Nb2V3Mo2 [R-3m, No. 166], (10-11) surface plane, 7.5 Å thin film
functional: DFT (r2SCAN)
density of states within about 0.2 eV of the Fermi level: 1.002 states/eV per atom